Calculated properties

| Crystal | System | Method | Remark | Result |
|---|---|---|---|---|
| methylated amorphous SiO2 with 2.8 × 10¹⁴ Si-CH3/cm² and 1.4 × 10¹⁴ OH/cm² (SiOCH model) | tricarbonyl(1,3-cyclohexadiene)ruthenium adsorbed on a full inhibitor layer of butylphosphonic acid (bound by BuPO3H2 + OH* → PC4H10O3* + H2O; 0.7 per nm²), 1.45 nm² periodic slab model | HSE06-D3(BJ)//r2SCAN+rVV10 | not checked against measurements; one patch of a glass that a learned potential made; the slab may have a lower form | molecular adsorption energy (negative if bound) -0.75 eV |
| rock salt ZnO with uncompensated vacancies on 2.08% of the O sites | variable-cell relaxation to zero stress, Zn48O47 supercell | LDA | not checked against measurements | lattice constant a 4.210 Å |